First-principles data

When the (101) surface of Hf4BN2 (C2/m, No. 12) is calculated with r2SCAN, the E_vac − E_F is 3.56 eV.